{"compound": "Ge2BiAsTe5", "space_group": "P3m1", "method": "r2SCAN+rVV10", "remark": "doubtful: the gap is so narrow that the bands may be inverted", "electron effective mass [m0]": 0.09}
{"compound": "ordered In0.5Ga0.5S0.75Se0.25", "space_group": "P3m1", "method": "revPBE+D3(BJ)", "electron effective mass [m0]": 0.16}
{"compound": "BaSrTi2O6", "space_group": "Amm2", "method": "GGA-PBE", "electron effective mass [m0]": 0.64}
{"compound": "monoclinic hafnium oxide", "space_group": "P21/c", "system": "at 7.5 GPa", "method": "revPBE", "electron effective mass [m0]": 1.30}
{"compound": "manganese chromite", "space_group": "C2/m", "method": "GGA-PBEsol", "remark": "doubtful", "electron effective mass [m0]": 1.42}
{"compound": "lanthanum metaborate", "space_group": "C2/c", "system": "under biaxial strain of +1.2% in the (001) plane", "method": "GGA-PBEsol", "remark": "doubtful", "electron effective mass [m0]": 9.26}
{"compound": "ordered PbGe0.5Si0.5O4", "space_group": "Cmm2", "method": "r²SCAN", "remark": "doubtful: the gap is so narrow that the bands may be inverted", "electron effective mass [m0]": 0.15}
{"compound": "zirconium germanate", "space_group": "I-4m2", "method": "GGA-PBEsol", "electron effective mass [m0]": 0.61}
{"compound": "rutile GeO2", "space_group": "P42/mnm", "system": "at 3 GPa", "method": "GGA-PBEsol", "electron effective mass [m0]": 0.24}
{"compound": "ordered InP0.5As0.5", "space_group": "P3m1", "method": "r²SCAN", "electron effective mass [m0]": 0.03}
{"compound": "wurtzite aluminum nitride", "space_group": "P63mc", "system": "at 9 GPa", "method": "GGA-PBE", "electron effective mass [m0]": 0.31}
{"compound": "Ga6AlN7", "space_group": "C2/m", "method": "LDA", "remark": "doubtful", "electron effective mass [m0]": 0.24}
{"compound": "ordered LiCl0.8Br0.2", "space_group": "I4/mmm", "method": "PBE+D3(BJ)", "electron effective mass [m0]": 0.38}
{"compound": "Ba2HfPbO6", "space_group": "P4/mmm", "method": "GGA-PBE", "remark": "doubtful", "electron effective mass [m0]": 0.26}
{"compound": "α-bismuth oxide", "system": "under biaxial strain of +3% in the (010) plane", "method": "AM05", "electron effective mass [m0]": 0.70}
{"compound": "BaTeF6", "space_group": "Fdd2", "system": "under uniaxial strain of -1% in the [010] direction", "method": "r²SCAN", "electron effective mass [m0]": 3.56}
{"compound": "ordered Ge0.5Sn0.5O2", "space_group": "P63", "method": "WC", "electron effective mass [m0]": 0.45}
{"compound": "matlockite-type BaFCl", "system": "at 0.5 GPa", "method": "GGA-PBE", "electron effective mass [m0]": 0.57}
{"compound": "YScInN3", "space_group": "P3m1", "method": "GGA-PBEsol", "electron effective mass [m0]": 0.47}
{"compound": "CdZn2S2Se", "space_group": "Imm2", "system": "constrained to the MgZn2S2Se lattice", "method": "GLLB-SC", "electron effective mass [m0]": 0.16}
{"compound": "ordered Hf0.5Ti0.5I4", "space_group": "C2", "method": "LDA", "remark": "doubtful", "electron effective mass [m0]": 3.64}
{"compound": "Sr2HfTiO6", "space_group": "Amm2", "method": "GGA-PBE", "remark": "doubtful: the k-points may have missed a band edge, or a crossing of bands", "electron effective mass [m0]": 2.27}
{"compound": "W2Se3O", "system": "sheet", "method": "GGA-PBE", "electron effective mass [m0]": 0.81}
{"compound": "CaAg2GeO4", "space_group": "I-42m", "system": "under uniaxial strain of +2.4% in the [100] direction", "method": "GGA-PBEsol", "remark": "doubtful: the gap is so narrow that the bands may be inverted", "electron effective mass [m0]": 0.21}